Simulation summary

## Fe2Ni3 (space group C2/m, no. 12)
MACE-MPA-0 (machine-learned potential) results
remark: without LO-TO splitting
maximum zone-center phonon frequency (no LO-TO splitting): 249 cm-1

## CdZnSb3I (space group Cc, no. 9)
DFT (LDA) results
remark: without LO-TO splitting
maximum zone-center phonon frequency (no LO-TO splitting): 205 cm-1

## SnSi5 (space group I-4m2, no. 119)
PET-MAD-S 1.6 (machine-learned potential) results
remark: without LO-TO splitting
maximum zone-center phonon frequency (no LO-TO splitting): 483 cm-1

## MnFe2Ni3 (space group P2/m, no. 10)
MEAM (force field) results
remark: without LO-TO splitting
maximum zone-center phonon frequency (no LO-TO splitting): 274 cm-1

## PdNiSi2 (space group Pmn2_1, no. 31)
PET-OMat-S (machine-learned potential) results
remark: without LO-TO splitting
maximum zone-center phonon frequency (no LO-TO splitting): 415 cm-1

## RbYCdAs2 (space group Cmc2_1, no. 36)
PET-OMat-S (machine-learned potential) results
remark: without LO-TO splitting
maximum zone-center phonon frequency (no LO-TO splitting): 203 cm-1

## Ag2CuAl2 (space group C2/m)
PET-OMat-S (machine-learned potential) results
remark: without LO-TO splitting
maximum zone-center phonon frequency (no LO-TO splitting): 269 cm-1

## FePtSi2 (space group P2_1, no. 4)
PET-OMat-S (machine-learned potential) results
remark: without LO-TO splitting
maximum zone-center phonon frequency (no LO-TO splitting): 377 cm-1